DFT results

PET-OMAD-S (machine-learned potential) predicts that HfTiO4 in P-421m (-1% uniaxial strain along [100]) has a strain energy of 0.298 meV/atom and a stress along the uniaxial loading direction (positive for tension) of -1.049 GPa.
LDA predicts that MgCd2Zn3O6 in P3m1, #156 (+2% biaxial strain in the (0001) plane, other dimensions held) has a strain energy of 8.116 meV/atom and a mean in-plane stress σ∥ (positive = tensile) of 5.188 GPa.
PBE+D3(BJ) gives BiTeCl in P63mc (+3% biaxial strain in the (0001) plane) a strain energy of 8.620 meV/atom and a mean in-plane stress σ∥ (positive = tensile) of 1.392 GPa.
GFN1-xTB (tight binding) predicts that 2H-SiC in P63mc, #186 (+1.5% biaxial strain in the (10-10) plane) has a strain energy of 7.125 meV/atom and a mean in-plane stress σ∥ (positive = tensile) of 6.620 GPa.
PET-MAD-S 1.6 (machine-learned potential) gives TaNbVN3 in P-6, #174 (-4.5% biaxial strain in the (0001) plane) a strain energy of 87.28 meV/atom and a mean in-plane stress σ∥ (positive = tensile) of -30.37 GPa.
PBEsol predicts that rock-salt HfN in Fm-3m, #225 (+3.6% biaxial strain in the (111) plane, other dimensions held) (remark: doubtful) has a strain energy of 54.32 meV/atom.
MACE-MPA-0 (machine-learned potential) predicts that NiAu in R-3m, #166 (-3% biaxial strain in the (0001) plane) has a strain energy of 24.04 meV/atom and a mean in-plane stress σ∥ (positive = tensile) of -9.578 GPa.
PBEsol predicts that vacancy-ordered double perovskite K2TiCl6 (+1.6% uniaxial strain along [110], other dimensions held) has a strain energy of 0.235 meV/atom and a stress along the uniaxial loading direction (positive for tension) of 0.392 GPa.